a-SiO2 (4.1 OH/nm²), reaction [CH3O3S]* + MoCl5 → Cl* + [CH3O3S]MoCl4 at a full inhibitor layer of methanesulfonic acid (bound by MeSO3H + OH* → CH3SO3* + H2O; 3.4 per nm²), less one molecule per cell,, slab cell with a surface area of 1.45 nm² | r2SCAN+rVV10 (remark: not checked against measurements; a higher saddle may lie on the way; from a constrained structure, not a true saddle; one patch of a glass that a learned potential made; the slab has a lower form) | transition-state energy (relative to the separated reactants): 0.39 eV | activation barrier (from the adsorbed state): 1.35 eV
amorphous Al2O3 with 7.2 OH per nm², reaction O-H* + HfI4 → O-HfI3* + HI, 1.11 nm² cell | ωB97M-V//r2SCAN+rVV10 (remark: r2SCAN+rVV10 missed its lab check on barriers; a higher saddle may lie on the way; a lower path may exist; one patch of a glass that a learned potential made; other bonds change too; the slab has a lower form) | transition-state energy (relative to the separated reactants): -1.63 eV
amorphous Si3N4 with 4.3 NH2 and 4.3 NH per nm², reaction N-H* + Ru(EtCp)2 → N-Ru(EtCp)* + EtCpH (Ru(EtCp)2 = bis(ethylcyclopentadienyl)ruthenium) at a full inhibitor layer of 2,2,6,6-tetramethyl-3,5-heptanedione (enol) (bound by Hthd + NH2* → C11H19O2* + NH3; 1.7 per nm²), less one molecule per cell,, 1.16 nm² cell | HSE06-D3(BJ)//r2SCAN+rVV10 (remark: not checked against measurements; its edge-sharing tetrahedra may be unusually reactive; one patch of a glass that a learned potential made; the reference layer relaxed to a lower form; the slab has a lower form) | transition-state energy (relative to the separated reactants): 1.65 eV | shift of the transition-state energy by the inhibitor (inhibited less uninhibited surface, each at its best site): -0.02 eV | reaction energy (from the separated reactants to the adsorbed products): 0.96 eV | reaction energy (from the separated reactants to the separated products): 2.57 eV
W (110), bare, reaction [C2H3O2]* + MoCp2H2 → H* + [C2H3O2]MoH(C5H5)2* (MoCp2H2 = bis(cyclopentadienyl)dihydridomolybdenum) at a full inhibitor layer of acetic acid (bound by AcOH → C2H3O2* + ½ H2; 7.4 per nm²), slab cell with a surface area of 1.48 nm² | optB88-vdW//r2SCAN+rVV10 (remark: not checked against measurements; from a constrained structure, not a true saddle) | transition-state energy (relative to the separated reactants): 8.49 eV | activation barrier (from the adsorbed state): 9.09 eV